Computed values

Compound	Symmetry	Functional	Result
ZrTi3Pb2O4	Amm2	r2SCAN	density ρ 7.692 g cm⁻³; average nearest-neighbor distance 2.260 Å; unit-cell parameter a 5.023 Å; b-axis lattice constant 5.021 Å; c-axis length 12.21 Å; Zr–neighbour distance averaged over the 4 closest atoms 2.098 Å
LaAu4In2	I4/mmm	r2SCAN	density ρ 12.96 g cm⁻³; average nearest-neighbor distance 2.862 Å; unit-cell parameter a 7.190 Å; c-axis length 5.731 Å; mean bond length between the Au site and its 9 nearest neighbours 2.972 Å
InYSe2S	Cc	r2SCAN	density ρ 4.944 g cm⁻³; average nearest-neighbor distance 2.627 Å; unit-cell parameter a 12.26 Å; b-axis lattice constant 6.906 Å; c-axis length 7.352 Å; lattice parameter β (conventional cell) 121.8 deg
Cu3CsSe2	P-3m1	r2SCAN	density ρ 4.490 g cm⁻³; average nearest-neighbor distance 2.513 Å; unit-cell parameter a 5.322 Å; mean bond length between the Se site and its 3 nearest neighbours 2.290 Å